| compound | space group | system | method | result |
|---|---|---|---|---|
| C6Cl6 | P21/c | +0.5% biaxial strain in the (100) plane | r2SCAN+D3(BJ)-ATM | calculated direct band gap 3.636 eV |
| Ca$_{4}$H$_{6}$BrCl | C2/m | ε_[010] = +3%, uniaxial | MS0 | calculated direct band gap 2.709 eV |
| ScOI | C2/m | (100) biaxial strain, ε = -3% | HSE06+D3 | calculated direct band gap 3.494 eV; average in-plane stress (σ$_{xx}$ + σ$_{yy}$)/2 (tensile > 0) -5.295 GPa |
| SnCd$_{4}$SiO$_{8}$ | P2/m | P = 4.5 GPa | r²SCAN | calculated direct band gap 1.455 eV |